First-principles data

an O vacancy near the interface of SiO2 on 4H-SiC(1-100), 1.3 Å into the amorphous SiO2 from interface 1, at a site bonded to 2 Si; HSE06 (remark: one site in one model; a metastable level; its rebonding leaves an atom further out short of a bond; not converged with the cell's size; this method missed its lab check); E_t − E_v (+2/+1), 4H-SiC: 0.67 eV; E_C − ε(+2/+1) of 4H-SiC: 2.47 eV; Fermi level above the amorphous SiO₂ VBM at which charge states +2 and +1 have equal formation energy: 2.85 eV; thermodynamic transition level (+2/+1), energy below the conduction band minimum of amorphous SiO₂: 4.62 eV
interstitial C atom close to the interface between Al₂O₃ and 4H-SiC(0001), 0.5 Å into the amorphous Al₂O₃ from interface 2, the C face, (0001̄), of 4H-SiC against Al₂O₃, bonded to 1 C + 3 Si at charge +2, bonded to 2 Al + 1 C + 1 Si at charge -4; HSE06 (remark: one site in one model; one charge is only metastable; the glass itself may hold the carrier; includes a wider rearrangement of the stack; involves a charge that breaks a bond of the interface's own; the defect moves or rebonds away from this site; not converged with the cell's size; this method missed its lab check); E_t − E_v (-3/-4), 4H-SiC: 3.07 eV; E_C − ε(-3/-4) of 4H-SiC: 0.06 eV; Fermi level above the amorphous Al₂O₃ VBM at which charge states -3 and -4 have equal formation energy: 5.48 eV; thermodynamic transition level (-3/-4), energy below the conduction band minimum of amorphous Al₂O₃: -0.04 eV